DFT results

GGA-PBEsol run on YMg5Pd3Zn3 (space group Imm2) finished: D_calc = 5.832 g/cm³, average nearest-neighbor distance ⟨d_NN⟩ = 2.749 Å, cell length a = 4.630 Å, b lattice parameter = 13.78 Å, lattice constant c = 6.479 Å, average of the 8 shortest interatomic distances from the Y site = 2.912 Å
r²SCAN run on tetragonal AuBiOTe (space group P4/nmm, #129) finished: D_calc = 10.83 g/cm³, average nearest-neighbor distance ⟨d_NN⟩ = 2.629 Å, cell length a = 4.054 Å, lattice constant c = 10.25 Å, average of the 8 shortest interatomic distances from the Au site = 2.893 Å
HSE06 run on orthorhombic Br4CsF4Fr3 (space group Amm2, #38) finished: D_calc = 5.002 g/cm³, average nearest-neighbor distance ⟨d_NN⟩ = 2.615 Å, cell length a = 6.275 Å, b lattice parameter = 6.275 Å, lattice constant c = 20.20 Å, average first-shell bond length around the F site = 2.502 Å
r²SCAN run on orthorhombic GeMn2Se4 (space group Cmmm, #65) (remark: not the ground state) finished: D_calc = 5.421 g/cm³, average nearest-neighbor distance ⟨d_NN⟩ = 2.606 Å, cell length a = 7.714 Å, b lattice parameter = 10.67 Å, lattice constant c = 3.708 Å, average of the 6 shortest interatomic distances from the Ge site = 2.587 Å; vs experiment: GeMn2Se4 (orthorhombic): density = 5.062 g/cm³ (X-ray density from lattice parameters)
r²SCAN run on rhombohedral ordered LiMg0.5Cd0.5N (space group R3m, #160) finished: D_calc = 4.360 g/cm³, average nearest-neighbor distance ⟨d_NN⟩ = 2.168 Å, cell length a = 3.592 Å, lattice constant c = 18.26 Å, average of the 10 shortest interatomic distances from the Cd site = 2.482 Å
r²SCAN run on trigonal AlAs6Ga4Sc (space group P3m1, #156) finished: D_calc = 4.681 g/cm³, average nearest-neighbor distance ⟨d_NN⟩ = 2.469 Å, cell length a = 4.036 Å, lattice constant c = 20.12 Å, average of the 4 shortest interatomic distances from the As site = 2.488 Å
GGA-PBEsol run on rhombohedral ordered LiSn0.5Ge0.5Br3 (space group R3, #146) finished: D_calc = 4.161 g/cm³, average nearest-neighbor distance ⟨d_NN⟩ = 2.668 Å, cell length a = 7.048 Å, lattice constant c = 19.05 Å, average of the 6 shortest interatomic distances from the Li site = 2.728 Å
r2SCAN+D3(BJ) run on tetragonal PSiTe2Zr2 (space group P-4m2, #115) finished: D_calc = 6.133 g/cm³, average nearest-neighbor distance ⟨d_NN⟩ = 2.760 Å, cell length a = 3.663 Å, lattice constant c = 10.03 Å, average of the 8 shortest interatomic distances from the Zr site = 2.845 Å
r²SCAN run on Be3As2 (space group P63/mmc) finished: D_calc = 3.829 g/cm³, average nearest-neighbor distance ⟨d_NN⟩ = 2.230 Å, cell length a = 3.736 Å, lattice constant c = 12.69 Å, average first-shell bond length around the As site = 2.277 Å
r²SCAN run on tetragonal SbTiZn2 (space group I-4m2, #119) finished: D_calc = 7.359 g/cm³, average nearest-neighbor distance ⟨d_NN⟩ = 2.771 Å, cell length a = 3.919 Å, lattice constant c = 8.829 Å, average of the 12 shortest interatomic distances from the Ti site = 2.891 Å
r²SCAN run on tetragonal NbRhTa2 (space group P4/mmm, #123) finished: D_calc = 13.83 g/cm³, average nearest-neighbor distance ⟨d_NN⟩ = 2.792 Å, cell length a = 4.516 Å, lattice constant c = 3.283 Å, average of the 8 shortest interatomic distances from the Rh site = 2.792 Å
r²SCAN run on rhombohedral Au2LiZn4 (space group R-3m, #166) finished: D_calc = 9.799 g/cm³, average nearest-neighbor distance ⟨d_NN⟩ = 2.582 Å, cell length a = 4.350 Å, lattice constant c = 20.55 Å, average of the 14 shortest interatomic distances from the Li site = 2.834 Å
r²SCAN run on tetragonal AgScTe2 (space group P-4m2, #115) finished: D_calc = 4.982 g/cm³, average nearest-neighbor distance ⟨d_NN⟩ = 2.804 Å, cell length a = 4.608 Å, lattice constant c = 6.404 Å, average of the 4 shortest interatomic distances from the Sc site = 2.802 Å
r²SCAN run on monoclinic C3InNSi3 (space group Pm, #6) finished: D_calc = 4.551 g/cm³, average nearest-neighbor distance ⟨d_NN⟩ = 1.879 Å, cell length a = 5.211 Å, b lattice parameter = 3.148 Å, lattice constant c = 5.541 Å, β angle of the conventional unit cell = 90.33 deg
r²SCAN run on rhombohedral Al4As3Bi2Ga (space group R3m, #160) finished: D_calc = 5.181 g/cm³, average nearest-neighbor distance ⟨d_NN⟩ = 2.516 Å, cell length a = 4.198 Å, lattice constant c = 51.68 Å, average of the 4 shortest interatomic distances from the Bi site = 2.672 Å
r²SCAN run on tetragonal ordered BaCa4Zn0.5Cd0.5 (space group I4/mmm, #139) finished: D_calc = 2.651 g/cm³, average nearest-neighbor distance ⟨d_NN⟩ = 3.590 Å, cell length a = 5.515 Å, lattice constant c = 31.84 Å, mean separation ⟨d⟩ between zinc and its 8 closest neighbors = 3.281 Å, mean separation ⟨d⟩ between cadmium and its 8 closest neighbors = 3.281 Å
GGA-PBEsol run on Au2NiIn (space group I4/mmm) finished: D_calc = 14.63 g/cm³, average nearest-neighbor distance ⟨d_NN⟩ = 2.824 Å, cell length a = 4.039 Å, lattice constant c = 7.893 Å, average of the 12 shortest interatomic distances from the Ni site = 2.834 Å
r2SCAN+rVV10 run on PtTa2S3Se3 (space group P3m1) finished: D_calc = 7.842 g/cm³, average nearest-neighbor distance ⟨d_NN⟩ = 2.486 Å, cell length a = 3.492 Å, lattice constant c = 17.84 Å, average of the 6 shortest interatomic distances from the Ta site = 2.543 Å
r²SCAN run on trigonal Fe5In (space group P-3m1, #164) finished: D_calc = 8.277 g/cm³, average nearest-neighbor distance ⟨d_NN⟩ = 2.484 Å, cell length a = 4.169 Å, lattice constant c = 5.252 Å, average of the 14 shortest interatomic distances from the In site = 2.779 Å
HSE06 run on Cd2BaP2 (space group I4/mmm) finished: D_calc = 5.650 g/cm³, average nearest-neighbor distance ⟨d_NN⟩ = 2.860 Å, cell length a = 4.268 Å, lattice constant c = 13.68 Å, average of the 4 shortest interatomic distances from the Cd site = 2.700 Å
r²SCAN run on Ni3Si (space group P63/mmc) finished: D_calc = 8.134 g/cm³, average nearest-neighbor distance ⟨d_NN⟩ = 2.428 Å, cell length a = 4.936 Å, lattice constant c = 3.950 Å, average of the 12 shortest interatomic distances from the Si site = 2.448 Å; vs experiment: Ni3Si (Pm-3m): density = 7.857 g/cm³ (X-ray)
r²SCAN run on ScRhNiLi (space group F-43m) finished: D_calc = 6.353 g/cm³, average nearest-neighbor distance ⟨d_NN⟩ = 2.627 Å, cell length a = 6.066 Å, average of the 8 shortest interatomic distances from the Li site = 2.627 Å
r²SCAN run on Ti3V3MoW2Co3 (space group Imm2) finished: D_calc = 9.547 g/cm³, average nearest-neighbor distance ⟨d_NN⟩ = 2.595 Å, cell length a = 4.250 Å, b lattice parameter = 12.75 Å, lattice constant c = 6.012 Å, mean separation ⟨d⟩ between molybdenum and its 8 closest neighbors = 2.598 Å
r²SCAN run on orthorhombic Li2NaS2Se2V (space group Cmm2, #35) finished: D_calc = 2.034 g/cm³, average nearest-neighbor distance ⟨d_NN⟩ = 2.336 Å, cell length a = 8.276 Å, b lattice parameter = 8.851 Å, lattice constant c = 6.905 Å, mean separation ⟨d⟩ between lithium and its 4 closest neighbors = 2.506 Å